Calculated properties

| Compound | Space group | System | Functional | Remark | top zone-centre optical mode [cm-1] |
|---|---|---|---|---|---|
| AlGeTe3 | P-31m | on the lattice of AlSiTe3 | r²SCAN+rVV10 | without LO-TO splitting | 301 |